Simulation summary

When CaAsP₂ [P1̄, No. 2] is calculated with GGA-PBEsol (remark: without LO-TO splitting), the highest zone-center phonon frequency is 433 cm-1. When the (112̄0) facet of K₄HgP₂ [R3̄m, No. 166] (11.2 Å thick film) is calculated with r²SCAN, the ionization energy is 2.71 eV. When a N(O) center (next to 1 Ru and 2 W) in RuWO₅ [Amm2, No. 38] ((100) biaxial strain ε_∥ = -0.75% (ordered-cell indexing), 20% N) is calculated with PBEsol+DMFT, the largest lasting moment of a d shell in the paramagnet is 0.676 μB and the largest instantaneous moment of a d shell is 1.721 μB. When the (001) facet of BiGaO₃ [P2₁/c, No. 14] (7.5 Å thick film) is calculated with GGA-PBEsol, the surface energy is 0.44 J/m2. When a Se(B) center in W₂FeB₂ [P4/mbm, No. 127] (1-in-12 replacement) is calculated with TM (remark: doubtful: it includes the strain energy of another functional's geometry), the substitution energy is 4.99 eV. We ran SCAN+rVV10 on HfNb₂TiO₈ [Imm2, No. 44] (remark: doubtful: it includes the strain energy of another functional's geometry) and found that its formation energy is -3.23 eV/atom. When a Cl(B) center in AlB2-type YB₂ (1-in-16 replacement) is calculated with SCAN (remark: doubtful: it includes the strain energy of another functional's geometry), the substitution energy is 0.63 eV. We ran r2SCAN+SOC on a V(Hf) (q = 0) center (site 1 of 3) in Hf₆C₅ [R3̄m, No. 166] (simulation box of 33 atoms) and found that its density of states within about 0.4 eV of the Fermi level is 0.320 states/eV per atom. We ran HSE on Ag substituting for Cu in Be2CuGaSe4 [I-42m] (1 in 4) and found that its computed widest gap near the Fermi level is 2.752 eV and its computed gap between filled and empty levels is 2.752 eV. When Cu substituting for Rh in Ti5Rh3 [Im-3m] (1 in 12) is calculated with r²SCAN, the substitution energy is 1.69 eV. We ran HSE12s on the (010) facet of ZrTiNbN₃ [C2/c, No. 15] (4.7 Å thick film) and found that its computed band gap is 0.00 eV. When Cr substituting for Al in delafossite CuAlO2 [R-3m] (1 in 16) is calculated with HSE, the lattice constant a is 2.863 Å, the lattice constant c is 16.93 Å, the mean distance from the doped site to its 6 nearest neighbours is 1.973 Å and the change in volume per atom is 0.620 %.